Simulation summary

According to r²SCAN, Co3Ni [Pm-3m, no. 221] (P = 3 GPa) has a density of states within about 0.2 eV of the Fermi energy of 0.757 states/eV per atom, a Fermi velocity averaged over the Fermi surface of 3.773 10⁵ m/s, a spin polarization around the Fermi energy of -67.49 % and a maximum site-projected spin moment of 1.957 Bohr magnetons. According to r²SCAN, Pb2Sn2SeTe3 [R3m, no. 160] (under biaxial strain of +0.5% in the (0001) plane) has a strain energy of 0.841 meV/atom and a mean in-plane normal stress in the tension-positive convention of 0.394 GPa. According to PET-OMAD-S (machine-learned potential), AuSn2Sb [R3m, no. 160] has a frequency of the lowest Γ-point optical mode (negative values denote imaginary frequencies) of 68.41 cm^-1. At the PET-OMAD-S (machine-learned potential) level, AuIn2Ag2Sb [R-3m] shows a bulk modulus B of 67 GPa. At the PET-OMat-S (machine-learned potential) level, Sc3CuGaAl2Ge2 [Amm2, no. 38] shows a frequency of the lowest Γ-point optical mode (negative values denote imaginary frequencies) of 106.3 cm^-1. At the rev-vdW-DF2 level, La3YS6 [P3m1, no. 156] (under biaxial strain of -1.5% in the (11-20) plane) shows a computed minimum direct band gap of 2.107 eV. At the MACE-MPA-0 (machine-learned potential) level, Ti2Cr2C3 [C2/m, no. 12] shows a Voigt–Reuss–Hill shear modulus of 115.2 GPa, a Young's modulus (Voigt–Reuss–Hill average) of 287.8 GPa, a Poisson's ratio (Hill) of 0.249, a longitudinal sound velocity v_l (polycrystalline) of 7.945 km s⁻¹, a shear sound speed (polycrystalline) of 4.594 km s⁻¹ and a Debye temperature (elastic) of 699.0 K. According to HSE06, Bi2O2S [P-3m1, no. 164] has a computed minimum direct band gap of 2.871 eV.